First-principles data

Calculations on Sc3Ag2Sn4 [C2/m] with r2SCAN yield a volume of 22.8 Å³ per atom.